DFT results

Formula & Symmetry & System & Method & Remark & Log10 of the defect's own diffusion coefficient in cm²/s at 300 °C (in the basal plane) \\
\hline
tetragonal Al$_3$Hf intermetallic & I4/mmm & native Al interstitial (Al$_{\mathrm{i}}$), tetragonal D0_22-ordered, space group I4/mmm (No. 139) & RPBE + transition-state theory with r²SCAN vibrations & the same calculation in r2SCAN missed its lab check on diffusion in compounds & -11.0 \\